- zinc blende Zn0.67Mg0.33O with Ce on 4.17% of the cation sites and compensating vacancies on 4.17% of the cation sites, stress-free, one quasi-random Zn28Mg16Ce2O48 cell: r²SCAN+rVV10 V/N_cation 23.68 Å^3